DFT results

r2SCAN+rVV10 gives Pb(111) on top of HfGeO4(001) a metal–substrate distance of 3.00 Å.

r2SCAN+rVV10 gives Ir(111) on top of polar orthorhombic hafnia-type ZrO2(110) a metal–substrate distance of 2.08 Å.

r2SCAN+rVV10 predicts that Ta(110) on top of BeO(10−10) has a metal–substrate distance of 2.34 Å.

r2SCAN+rVV10 predicts that Pt(111) on top of ZrO2-ended BaZrO3(001) has a metal–substrate distance of 2.27 Å.

r2SCAN+rVV10 predicts that Ir(001) on top of CaF2(111) has a metal–substrate distance of 2.34 Å.

r2SCAN+rVV10 predicts that In(101) on top of Ta2O5(110) has a metal–substrate distance of 2.25 Å.

r2SCAN+rVV10 predicts that Ni(111) on WO3(001) (monoclinic tungsten trioxide structure) has a metal–substrate distance of 1.37 Å.

r2SCAN+rVV10 predicts that TiN(001) on top of CeO2(110) has a metal–substrate distance of 1.96 Å.

r2SCAN+rVV10 gives Bi(0001) on top of Sc2O3(110) a metal–substrate distance of 2.55 Å.

r2SCAN+rVV10 gives Pt(111) on Ga2O3(100) (β-gallia structure) a metal–substrate distance of 2.43 Å.

r2SCAN+rVV10 predicts that Pt(111) on LiF(110) (rock salt structure) has a metal–substrate distance of 2.57 Å.

r2SCAN+rVV10 gives Ni(001) on top of LiCl(001) a metal–substrate distance of 2.35 Å.

r2SCAN+rVV10 gives Cd(0001) on top of tetragonal zirconia-type ZrO2(001) a metal–substrate distance of 2.68 Å.

r2SCAN+rVV10 predicts that W(110) on top of Li2O(111) has a metal–substrate distance of 2.73 Å.

r2SCAN+rVV10 predicts that Ag(111) on top of Sn-ended CaSnO3(010) has a metal–substrate distance of 2.07 Å.

r2SCAN+rVV10 gives Bi(0001) on top of baddeleyite-type ZrO2(001) a metal–substrate distance of 2.28 Å.

r2SCAN+rVV10 gives TiN(001) on top of α-cristobalite-type SiO2(111) a metal–substrate distance of 2.04 Å.

r2SCAN+rVV10 gives Pd(111) on Na2O(111) (antifluorite structure) a metal–substrate distance of 2.60 Å.

r2SCAN+rVV10 predicts that Cu(001) on top of YAlO3(100) has a metal–substrate distance of 1.89 Å.

r2SCAN+rVV10 gives Ir(111) on Ta2O5(100) (B-type pentoxide structure) a metal–substrate distance of 2.05 Å.

r2SCAN+rVV10 gives Au(111) on CaMoO4(001) (scheelite structure) a metal–substrate distance of 2.59 Å.

r2SCAN+rVV10 predicts that Pd(001) on top of corundum-type Al2O3(0001) has a metal–substrate distance of 1.91 Å.

r2SCAN+rVV10 predicts that Ag(111) on top of ZnGa2O4(001) has a metal–substrate distance of 1.84 Å.

r2SCAN+rVV10 gives CuAu(101) on top of Sb2O3(100) a metal–substrate distance of 2.30 Å.